DFT results

compound, space group, system, experiment, functional, remark, result
rutile VO2, -, "(110) surface plane, film 6.4 angstroms in thickness", -, SevenNet-l3i5 (machine-learned potential), -, surface energy γ 0.48 J m⁻²
C15 ScIr2, Fd-3m, "neutral Ir-on-Sc antisite, 24-atom cell, Ir-rich", -, LDA, doubtful: it includes the strain energy of another functional's geometry, E_form 1.95 eV
Ni2SiO4, Fd-3m, "Cd at the Ni position, 1 of 8 replaced", -, r2SCAN-L, doubtful: it includes the strain energy of another functional's geometry, ΔE_sub 0.36 eV
Pb4SnTe5, Immm, -, "Pb0.8Sn0.2Te (alloy, Fm-3m): band gap = 0.21 eV (300 K, p-type, electrolyte contact, near-surface region, capacitance-voltage extrapolation)", PBEsol, -, theoretical min. direct gap 0.403 eV
MgGa2Se2Te2, P1, "Ca substituting for Mg, 1 in 5", -, PBE0, -, theoretical largest eigenvalue gap in the neighborhood of the Fermi level 3.113 eV; theoretical energy gap between occupied and unoccupied states 3.113 eV
fergusonite YNbO4, -, "Mn at the Y position, 1 of 4 replaced", -, PBEsol, -, unit-cell edge length a 6.839 angstrom; unit-cell edge length b 10.91 angstrom; length of lattice vector c 4.987 angstrom; average bond length at the dopant site (8 nearest neighbors) 2.361 angstrom; change in cell volume per atom -2.187 %
FeZn2, I41/amd, "(001) surface plane, film 21.8 angstroms in thickness", -, HSE06, -, total magnetic moment per atom 0.91 μ_B/atom
BaMnIrAs2, I-4m2, "(100) surface, 3.9 Å film", -, r²SCAN, not the ground state; doubtful, spin polarisation in the vicinity of the Fermi level -12.02 %
rhombohedral CaC6, -, "La at the Ca position, 1 of 8 replaced", -, vdW-DF2, -, electronic DOS in a window of about ±0.4 eV centered on the Fermi energy 0.214 states/eV per atom
Ga2Al2AsSb3, Cm, "neutral Sb vacancy defect (site 3 of 6), periodic cell with 48 atoms", -, LDA, -, theoretical energy gap between occupied and unoccupied states 0.000 eV
ordered Na0.5Li0.5O, P63/mmc, "(11-20) surface plane, film 6.6 angstroms in thickness", -, HSE06, -, average nearest-neighbor distance 1.784 angstrom; film thickness t from the outermost nuclear positions 5.064 angstrom; minimum interatomic distance 1.488 angstrom
Fe2CoPd3, P4/mmm, -, -, EAM (force field), -, "c44 89.12 GPa; isotropic Poisson ratio (VRH) 0.355; speed of sound (longitudinal, polycrystalline) 5.024 km s⁻¹; isotropic aggregate V_S 2.379 km s⁻¹; θ_D^el 336.4 K"